Crystal & Space group & Method & Width of hyperbolic range [eV] & Mean interband ε2 from 800 to 2500 nm \\
\hline
Ag$_{2}$ZnIn & P4mm & r2SCAN & 0.00 & 32 \\
Sr$_{2}$NiIr$_{3}$Sb$_{4}$ & P$\bar{4}$m2 & r2SCAN & 0.00 & 33 \\
Zr$_{4}$CuZn & P4/mmm & r2SCAN & 0.00 & 38 \\
Ta$_{3}$SnC$_{2}$ & P6$_{3}$/mmc & r2SCAN & 0.00 & 51 \\
Au2GaBi & Pmmn & r2SCAN & 0.00 & 62 \\
La$_{3}$Pd$_{3}$Cu$_{2}$ & Cmcm & r2SCAN & 0.00 & 42 \\
Mg$_{5}$VRh$_{6}$ & Cmmm & r2SCAN & 0.00 & 33 \\
Ni$_{7}$SbP$_{2}$ & I4/mmm & r2SCAN & 0.00 & 35 \\